{"formula": "Be2Zn3Se4Te", "sg": "R3m", "xc": "r2SCAN+rVV10", "electron effective mass m* [mₑ]": 0.17}